Calculated properties

DFT-r2SCAN predicts that TiRuRhGa intermetallic [F-43m, cubic] has a lightness in the CIE L*a*b* color space of 77, a CIELAB a* (+ red, − green) of 3, a yellowness (b*) of -1 and a C*$_{ab}$ of 3.
DFT-r2SCAN predicts that BaLa$_4$Ag$_5$ intermetallic [P4/mmm, tetragonal] has a lightness in the CIE L*a*b* color space of 75, a CIELAB a* (+ red, − green) of -5, a yellowness (b*) of 7 and a C*$_{ab}$ of 9.
DFT-r2SCAN gives Ca$_2$Ag$_4$Zn$_3$Al intermetallic [P-4m2, tetragonal] a lightness in the CIE L*a*b* color space of 93, a CIELAB a* (+ red, − green) of -1, a yellowness (b*) of 5 and a C*$_{ab}$ of 5.
DFT-r2SCAN gives CaLa$_4$Pt$_4$ intermetallic [I4/m, tetragonal] a lightness in the CIE L*a*b* color space of 77, a CIELAB a* (+ red, − green) of 2, a yellowness (b*) of 33 and a C*$_{ab}$ of 33.
DFT-r2SCAN predicts that Ag$_3$Zn$_2$Al$_3$ intermetallic [P-1, triclinic] has a lightness in the CIE L*a*b* color space of 92, a CIELAB a* (+ red, − green) of -1, a yellowness (b*) of 6 and a C*$_{ab}$ of 6.
DFT-r2SCAN predicts that Sr$_2$Cu$_3$ZnAl$_4$ intermetallic [P-4m2, tetragonal] has a lightness in the CIE L*a*b* color space of 84, a CIELAB a* (+ red, − green) of 0.00, a yellowness (b*) of 4 and a C*$_{ab}$ of 4.
DFT-r2SCAN predicts that Pd$_3$Pt$_4$In intermetallic [C2/m, monoclinic] has a lightness in the CIE L*a*b* color space of 86, a CIELAB a* (+ red, − green) of 1, a yellowness (b*) of 5 and a C*$_{ab}$ of 5.
DFT-r2SCAN predicts that ZnGa$_2$Sn intermetallic [Cmcm, orthorhombic] has a lightness in the CIE L*a*b* color space of 94, a CIELAB a* (+ red, − green) of 0.00, a yellowness (b*) of -1 and a C*$_{ab}$ of 1.
DFT-r2SCAN gives orthorhombic PrIr2B2 (praseodymium iridium boride) [Fddd] a lightness in the CIE L*a*b* color space of 68, a CIELAB a* (+ red, − green) of 0.00, a yellowness (b*) of -6 and a C*$_{ab}$ of 6.
r2SCAN+rVV10 gives Au$_2$SiTe$_4$ [I-42m, tetragonal] a lightness in the CIE L*a*b* color space of 54, a CIELAB a* (+ red, − green) of 9, a yellowness (b*) of -9 and a C*$_{ab}$ of 13.
DFT-r2SCAN gives Y$_2$FeZnC (yttrium iron zinc carbide) [P4/mmm, tetragonal] a lightness in the CIE L*a*b* color space of 77, a CIELAB a* (+ red, − green) of -2, a yellowness (b*) of -1 and a C*$_{ab}$ of 3.
DFT-r2SCAN predicts that ScHf$_2$P$_2$ (scandium hafnium phosphide) [P4/mbm, tetragonal] has a lightness in the CIE L*a*b* color space of 75, a CIELAB a* (+ red, − green) of -1, a yellowness (b*) of 3 and a C*$_{ab}$ of 3.
DFT-r2SCAN predicts that Y$_2$Ir$_4$AlGe$_3$ (yttrium iridium aluminum germanide) [P-4m2, tetragonal] has a lightness in the CIE L*a*b* color space of 75, a CIELAB a* (+ red, − green) of 0.00, a yellowness (b*) of 1 and a C*$_{ab}$ of 1.
DFT-r2SCAN gives cubic intermetallic NdNi4Cd [F-43m] a lightness in the CIE L*a*b* color space of 81, a CIELAB a* (+ red, − green) of 0.00, a yellowness (b*) of 13 and a C*$_{ab}$ of 13.
DFT-r2SCAN predicts that ScPd$_6$In$_8$ intermetallic [R-3, rhombohedral] has a lightness in the CIE L*a*b* color space of 81, a CIELAB a* (+ red, − green) of -2, a yellowness (b*) of -3 and a C*$_{ab}$ of 4.
DFT-r2SCAN predicts that PdTi$_4$S$_8$ (palladium titanium sulfide) [F-43m, cubic] has a lightness in the CIE L*a*b* color space of 67, a CIELAB a* (+ red, − green) of -7, a yellowness (b*) of 8 and a C*$_{ab}$ of 11.